When the P42/mnm phase of SnO2 in which tantalum substitutes for 2.08% of the tin atoms (5.7×10²⁰ dopants per cm³) (neutral dopants arranged periodically, fixed undoped r2SCAN cell, without spin-orbit interaction) is calculated with LAK on r²SCAN geometries (remark: the same calculation in HSE06 missed its lab check), the Fermi level above the valence band edge is 3.077 eV, the rise of the absorption edge is 1.021 eV, the optical effective mass of the electrons is 0.356 m_e and the unscreened plasma energy is 1.49 eV.
When Te-doped InP (F-43m, 6.1×10²⁰ cm⁻³, 3.12% of P sites substituted) (non-SOC calculation, ordered array of charge-neutral dopants, undoped r2SCAN+rVV10 cell parameters) is calculated with TASK on r²SCAN geometries (remark: the same calculation in HSE06 missed its lab check; the sampled k-points may miss some valleys), the Fermi level above the valence band edge is 2.543 eV, the rise of the absorption edge is 0.805 eV, the optical effective mass of the electrons is 0.283 m_e and the unscreened plasma energy is 1.73 eV.
When Sb-doped 4H-SiC (P6₃mc, 1.3×10²¹ cm⁻³, 2.78% of Si sites substituted) (neutral dopants periodically arranged on quasi-cubic sites (4 C neighbors, symmetry 3m), undoped lattice constants from r2SCAN, SOC omitted) is calculated with TASK on r²SCAN geometries (remark: the same calculation in HSE06 missed its lab check; another form is close in energy, and other methods may prefer it), the Fermi level above the valence band edge is 3.302 eV, the optical effective mass of the electrons is 0.425 m_e and the unscreened plasma energy is 2.09 eV.
We ran LAK on r²SCAN geometries on InGaZnO4 (R3m) doped with tantalum to 7.7×10²⁰ atoms/cm³ (6.25% of the indium sites) (crystal with separate Ga and Zn layers, neutral dopants in a periodic supercell, undoped r2SCAN lattice parameters, without SOC) (remark: the same calculation in HSE06 missed its lab check; the Fermi level is uncertain) and found that its Fermi level above the valence band edge is 3.298 eV and its rise of the absorption edge is 1.343 eV.
When Sb-doped SiGe (F-43m, 3.7×10²⁰ cm⁻³, 1.56% of Ge sites substituted) (chemically ordered alloy, periodic neutral impurities, r2SCAN lattice of the undoped host, spin-orbit coupling neglected) is calculated with TASK on r²SCAN geometries (remark: the same calculation in HSE06 missed its lab check), the Fermi level above the valence band edge is 1.227 eV, the optical effective mass of the electrons is 0.322 m_e and the unscreened plasma energy is 1.25 eV.
We ran LAK on r²SCAN geometries on InGaZnO4 (R3m) with Si on 6.25% of the Ga sites (7.7×10²⁰ cm⁻³) (crystal with Ga and Zn in separate layers, periodic array of neutral dopants, at the undoped r2SCAN lattice, no spin-orbit coupling) (remark: the same calculation in HSE06 missed its lab check) and found that its Fermi level above the valence band edge is 2.952 eV, its rise of the absorption edge is 0.982 eV, its optical effective mass of the electrons is 0.394 m_e and its unscreened plasma energy is 1.64 eV.
When S-doped GaAs (F-43m, 3.4×10²⁰ cm⁻³, 1.56% of As sites substituted) (neutral dopants arranged periodically, fixed undoped r2SCAN cell, without spin-orbit interaction) is calculated with DFT-r2SCAN (remark: the same calculation in HSE06 missed its lab check; the Fermi level is uncertain; the sampled k-points may miss some valleys), the Fermi level above the valence band edge is 1.541 eV and the rise of the absorption edge is 0.658 eV.
When Sb-doped 4H-SiC (P6₃mc, 1.0×10²¹ cm⁻³, 2.08% of Si sites substituted) (r2SCAN cell dimensions of the dopant-free crystal, periodic neutral dopants, h site 4-fold coordinated by C, local point group 3m, spin-orbit effects excluded) is calculated with TASK on r²SCAN geometries (remark: the same calculation in HSE06 missed its lab check; another form is close in energy, and other methods may prefer it), the Fermi level above the valence band edge is 3.291 eV, the optical effective mass of the electrons is 0.420 m_e and the unscreened plasma energy is 1.82 eV.
We ran TASK on r²SCAN geometries on InAs (F-43m) with Te on 3.7% of the As sites (6.6×10²⁰ cm⁻³) (periodic array of neutral dopants, at the undoped r2SCAN+rVV10 lattice, no spin-orbit coupling) (remark: the same calculation in HSE06 missed its lab check; the sampled k-points may miss some valleys) and found that its Fermi level above the valence band edge is 1.945 eV, its rise of the absorption edge is 1.410 eV, its optical effective mass of the electrons is 0.265 m_e and its unscreened plasma energy is 1.85 eV.
We ran LAK on r²SCAN geometries on P-doped SiGe (F-43m, 3.7×10²⁰ cm⁻³, 1.56% of Si sites substituted) (chemically ordered alloy, periodic neutral impurities, r2SCAN lattice of the undoped host, spin-orbit coupling neglected) (remark: the same calculation in HSE06 missed its lab check) and found that its Fermi level above the valence band edge is 1.227 eV, its optical effective mass of the electrons is 0.354 m_e and its unscreened plasma energy is 1.19 eV.
When Sb-doped SiGe (F-43m, 3.7×10²⁰ cm⁻³, 1.56% of Si sites substituted) (chemically ordered alloy, periodic neutral impurities, r2SCAN lattice of the undoped host, spin-orbit coupling neglected) is calculated with DFT-r2SCAN (remark: the same calculation in HSE06 missed its lab check), the Fermi level above the valence band edge is 0.909 eV, the optical effective mass of the electrons is 0.336 m_e and the unscreened plasma energy is 1.23 eV.
We ran DFT-r2SCAN on P-doped SiGe (F-43m, 7.3×10²⁰ cm⁻³, 3.12% of Si sites substituted) (chemically ordered alloy, periodic neutral impurities, r2SCAN lattice of the undoped host, spin-orbit coupling neglected) (remark: the same calculation in HSE06 missed its lab check) and found that its Fermi level above the valence band edge is 0.979 eV, its optical effective mass of the electrons is 0.394 m_e and its unscreened plasma energy is 1.60 eV.
We ran DFT-r2SCAN on InGaZnO4 (R3m) with Nb on 25% of the In sites (3.1×10²¹ cm⁻³) (crystal with Ga and Zn in separate layers, periodic array of neutral dopants, at the undoped r2SCAN lattice, site symmetry 3m, no spin-orbit coupling) (remark: the same calculation in HSE06 missed its lab check; another form is close in energy, and other methods may prefer it; the band is ill-defined, so it's taken as rigid; dopant states pin the Fermi level, so the carrier count is an estimate) and found that its Fermi level above the valence band edge is 3.206 eV and its rise of the absorption edge is 1.461 eV.
We ran TASK on r²SCAN geometries on InGaZnO4 (R3m) doped with aluminum to 7.7×10²⁰ atoms/cm³ (6.25% of the zinc sites) (crystal with separate Ga and Zn layers, neutral dopants in a periodic supercell, undoped r2SCAN lattice parameters, without SOC) (remark: the same calculation in HSE06 missed its lab check) and found that its Fermi level above the valence band edge is 3.599 eV, its rise of the absorption edge is 0.930 eV, its optical effective mass of the electrons is 0.403 m_e and its unscreened plasma energy is 1.62 eV.
When 3C-SiC (F-43m) at a substitutional Bi doping level of 7.6×10²⁰/cm³ (1.56% of Si sites) (neutral dopants arranged periodically, fixed undoped r2SCAN cell, without spin-orbit interaction) is calculated with TASK on r²SCAN geometries (remark: the same calculation in HSE06 missed its lab check), the Fermi level above the valence band edge is 2.428 eV, the optical effective mass of the electrons is 0.325 m_e and the unscreened plasma energy is 1.79 eV.
When F-43m 3C-SiC with Bi impurities filling 3.7% of the Si sites (N_Bi = 1.8×10²¹ cm⁻³) (neutral dopants arranged periodically, fixed undoped r2SCAN cell, without spin-orbit interaction) is calculated with TASK on r²SCAN geometries (remark: the same calculation in HSE06 missed its lab check), the Fermi level above the valence band edge is 2.702 eV, the optical effective mass of the electrons is 0.371 m_e and the unscreened plasma energy is 2.58 eV.
When InGaZnO4 (R3m) with Sn on 25% of the Ga sites (3.1×10²¹ cm⁻³) (crystal with Ga and Zn in separate layers, periodic array of neutral dopants, at the undoped r2SCAN lattice, no spin-orbit coupling) is calculated with HSE06 on r²SCAN geometries (remark: this method missed its lab check; the Fermi level is uncertain), the Fermi level above the valence band edge is 4.397 eV and the rise of the absorption edge is 1.408 eV.
We ran HSE06 on r²SCAN geometries on β-Ga2O3:Sn (C2/m, [Sn] = 9.5×10²⁰ cm⁻³, on 2.5% of Ga sites) (ordered array of neutral impurities, 6 nearest-neighbor O, pure host's r2SCAN lattice, spin-orbit coupling neglected) (remark: this method missed its lab check) and found that its Fermi level above the valence band edge is 5.044 eV, its rise of the absorption edge is 0.907 eV, its optical effective mass of the electrons is 0.406 m_e and its unscreened plasma energy is 1.80 eV.
We ran HSE06 on r²SCAN geometries on β-Ga2O3 (C2/m) with F on 1.67% of the O sites (9.5×10²⁰ cm⁻³) (periodic array of neutral dopants, site beside 3 Ga (1 of them tetrahedral), at the undoped r2SCAN lattice, site symmetry m, no spin-orbit coupling) (remark: this method missed its lab check; another form is close in energy, and other methods may prefer it) and found that its Fermi level above the valence band edge is 5.057 eV, its rise of the absorption edge is 0.921 eV, its optical effective mass of the electrons is 0.406 m_e and its unscreened plasma energy is 1.80 eV.
We ran DFT-r2SCAN on Ge (Fd-3m) with P on 1.56% of the Ge sites (6.8×10²⁰ cm⁻³) (periodic array of neutral dopants, at the undoped r2SCAN lattice, no spin-orbit coupling, conduction band edge taken at L) (remark: the same calculation in HSE06 missed its lab check; the sampled k-points may miss some valleys) and found that its Fermi level above the valence band edge is 0.803 eV, its rise of the absorption edge is 0.449 eV, its optical effective mass of the electrons is 0.175 m_e and its unscreened plasma energy is 2.32 eV.
We ran LAK on r²SCAN geometries on heavily doped Ge (Fd-3m) with Bi substituting for 1.56% of the host atoms (6.8×10²⁰ cm⁻³) (periodically doped with neutral impurities, r2SCAN cell parameters from before doping, excluding SOC, CB edge read at the L point) (remark: the same calculation in HSE06 missed its lab check; the sampled k-points may miss some valleys) and found that its Fermi level above the valence band edge is 1.064 eV, its rise of the absorption edge is 0.306 eV, its optical effective mass of the electrons is 0.189 m_e and its unscreened plasma energy is 2.23 eV.
We ran TASK on r²SCAN geometries on heavily doped InGaZnO4 (R3m) in which 1.4×10²¹ germanium atoms per cm³ replace 11.1% of the gallium atoms (crystal with separate Ga and Zn layers, neutral dopants in a periodic supercell, undoped r2SCAN lattice parameters, without SOC) (remark: the same calculation in HSE06 missed its lab check) and found that its Fermi level above the valence band edge is 3.798 eV, its rise of the absorption edge is 1.142 eV, its optical effective mass of the electrons is 0.471 m_e and its unscreened plasma energy is 2.00 eV.
When β-Ga2O3 (C2/m) with 4.17% Ti occupancy of the Ga sublattice (N_Ti = 1.6×10²¹ cm⁻³) (charge-neutral periodic doping, site bonded to 6 oxygen atoms, cell fixed to the undoped r2SCAN lattice, dopant site symmetry m, no spin-orbit interaction) is calculated with DFT-r2SCAN (remark: the same calculation in HSE06 missed its lab check; dopant states pin the Fermi level, so the carrier count is an estimate), the Fermi level above the valence band edge is 3.372 eV and the rise of the absorption edge is 0.408 eV.
When the P63mc phase of ZnO incorporating 2.6×10²¹ Hf atoms per cm³ in place of 6.25% of its Zn atoms (neutral dopants arranged periodically, fixed undoped r2SCAN cell, without spin-orbit interaction) is calculated with TASK on r²SCAN geometries (remark: the same calculation in HSE06 missed its lab check), the Fermi level above the valence band edge is 4.026 eV, the rise of the absorption edge is 2.317 eV, the optical effective mass of the electrons is 0.685 m_e and the unscreened plasma energy is 3.26 eV.